First-principles data

compound; case; method; remark; result
loss of one F atom from adsorbed MoO₂F to the Mo(110) surface, leaving MoO₂* and F*, at a carbon precoverage of 7.1 atoms per nm²; in-plane cell area 1.12 nm²; r2SCAN+rVV10//rev-vdW-DF2; "the same calculation in rev-vdW-DF2 missed its lab check on clean surfaces' barriers; the surface itself rearranges; the layer rearranges into a higher form than its reference, and a lower one may exist; the layer has a lower arrangement that the search missed; the barrier may be too high, as the path starts above the reactants' lowest state; the search may have missed a lower arrangement of the layer; may include a further rebuilding of the surface; DFT didn't follow the whole path"; reverse activation barrier from the separately adsorbed products 1.52 eV
the reaction C2* → 2 C* on Ru(0001) precovered with 11.8 F per nm²; 1.02 nm² cell; RPBE//rev-vdW-DF2; the barrier may be too high, as the path starts above the reactants' lowest state; "reverse activation barrier from the separately adsorbed products 1.87 eV; energy of the transition state less that on the clean surface, both relative to the gas 3.36 eV"